{"formula": "tetragonal Mg4P2IBr", "sg": "I-42m", "xc": "r2SCAN+rVV10", "bulk modulus B_0 [GPa]": 38}
{"formula": "cubic Mn7O8", "sg": "Fm-3m", "xc": "r2SCAN+U", "bulk modulus B_0 [GPa]": 148}
{"formula": "monoclinic HfZr2C3", "sg": "C2/m", "xc": "r²SCAN", "volume per atom [A^3/atom]": 12.9}
{"formula": "BaIr4Sn2Sb10", "sg": "C2/m", "xc": "r2SCAN+rVV10", "modulus of rigidity [GPa]": 71, "Young's modulus E [GPa]": 175}